DFT results

Within PBEsol, Fe3MnP4 (space group Pmm2, No. 25) is found to have a mean atomic volume of 11.0 Å3/atom.
Within LDA, CaFe3O4 (space group Pm-3m, No. 221) (spins up-up-down) is found to have a magnetic moment of 0.50 μB per atom.
Within rMS-RPBEl, La4Pd3Rh (space group P-1, No. 2) (+2% biaxial strain in the (001) plane) is found to have a mean density of states in a window of roughly ±0.4 eV centred on EF of 0.693 states/eV per atom.
Rb2AsSiH (space group P21/m) was studied in r²SCAN, where its effective mass of electrons equals 0.25 mₑ.
Within r²SCAN, Ba2SeTe (space group P4/nmm, No. 129) is found to have a computed minimum direct energy gap of 1.953 eV.
C3NTa6 (space group R3, No. 146) was studied in r²SCAN-L (remark: doubtful: it includes the strain energy of another functional's geometry), where its formation energy per atom equals -0.73 eV/atom.
carbon diselenide (space group P4_2/mnm, No. 136) (at 1 GPa) was studied in HSE06+D3, where its mean atomic volume equals 29.2 Å3/atom.
ScInTa2O8 (space group P2) was studied in mBEEF (remark: doubtful: it includes the strain energy of another functional's geometry), where its formation energy per atom equals -3.00 eV/atom.
In experiments on unstrained ZnSiP2 (I-42d), the hole mass is 0.4 m_e. chalcopyrite-type zinc silicon phosphide (-2.4% biaxial strain in the (110) plane) was studied in GLLB-SC, where its hole effective mass mh* harmonically averaged over directions equals 0.320 mₑ.
PtSeS (space group P2/m) (P2/m order with 58% unlike pairs) was studied in r²SCAN+D3(BJ), where its formation energy per atom equals -0.47 eV/atom.
Within r²SCAN, Cu4Sb2Sc (space group P4_2/mnm, No. 136) is found to have a formation energy per atom of -0.21 eV/atom.
Within PET-OMat-S (machine-learned potential), Cu4Pt3Sn (space group C2/m, No. 12) is found to have a bulk modulus K of 163 GPa.
Within PET-OMAD-S (machine-learned potential), Mg6O8Ti (space group Fm-3m, No. 225) (+1% uniaxial strain along [001]) (remark: without LO-TO splitting) is found to have a top zone-centre optical mode of 641 cm^-1.
Within PBEsol, Ag2GeMgSe4 (space group P1, No. 1) (remark: doubtful: the gap is so narrow that the bands may be crossed or inverted) is found to have a computed band gap Eg of 0.10 eV.
CGeSi (space group Ima2, No. 46) (at 4.5 GPa) was studied in BEEF-vdW, where its mean density of states in a window of roughly ±0.2 eV centred on EF equals 0.382 states/eV per atom.
Within PBEsol, Ti2SnN (space group P63/mmc) (+2% biaxial strain in the (0001) plane) is found to have a mean atomic volume of 14.5 Å3/atom.